Calculated properties

formula & space group & case & functional & remark & result \\
\hline
Ru2SiGe3 & P3m1 & on the lattice of Sn2SiGe3 & DFT-r2SCAN & doubtful: a control may not isolate what it is meant to, or may not be quite as described & mean nearest-neighbour (NN) spacing 2.364 Å; average of the 4 shortest interatomic distances from the Ru site 2.411 Å \\
Sc$_{4}$HfTiIr$_{6}$ & C2/m, #12 & +1% biaxial strain in (100), no Poisson relaxation & DFT-r2SCAN & - & mean nearest-neighbour (NN) spacing 2.759 Å; shortest Sc–neighbor distance in the first coordination shell 2.770 Å; longest Sc bond length in the first coordination shell 3.441 Å \\
Zr$_{4}$InN$_{2}$S & P-6m2, #187 & constrained to the Zr$_{4}$InC$_{2}$S lattice & DFT-r2SCAN & - & mean nearest-neighbour (NN) spacing 2.460 Å; average of the 6 shortest interatomic distances from the N site 2.306 Å \\
L1₁-ordered PtCu & - & +4.5% biaxial strain in (11-20), no Poisson relaxation & DFT-r2SCAN & - & mean nearest-neighbour (NN) spacing 2.716 Å; shortest Cu–neighbor distance in the first coordination shell 2.716 Å; longest Cu bond length in the first coordination shell 2.808 Å \\